Within PBE, SrCaCu₂Bi₄ in P4mm is found to have an E_f of -0.37 eV/atom.

Within PBE, Ta2SiGe in Immm is found to have an E_f of -0.13 eV/atom.

Within revTPSS, LaNi3B4O12 in R32 (remark: doubtful: it includes the strain energy of another functional's geometry) is found to have an E_f of -1.83 eV/atom.

Within LDA, Sc₂InGaO₆ in P6̄m2 is found to have an E_f of -2.95 eV/atom.